Formula & Case & Theory & Remark & Result \\
\hline
a free-standing (100) film of 6 cation layers cut from antipolar orthorhombic (Pbca) ZrO2 & indexed on a 10.1 × 5.3 × 5.1 Å cell, at -3% biaxial strain, bare & HSE06 on r²SCAN+rVV10 geometries & this method missed its lab check; the k-mesh can miss a band edge & ionisation energy (from the bulk band edge, mean of both faces) 8.77 eV \\
free-standing (101) slab of polar orthorhombic (Pca21) HfO$_{2}$ with 6 cation layers & P along c, adsorption of 1 OH⁻ on the P+ surface and 1 H⁺ on the P− surface per 36 Å² & one-shot HSE06 on r²SCAN+rVV10 orbitals and geometries & this method missed its lab check; sensitive to the arrangement of H; the k-mesh can miss a band edge & ionisation energy (from the bulk band edge, polarization's positive face) 7.13 eV; ionisation energy (from the bulk band edge, polarization's negative face) 7.01 eV \\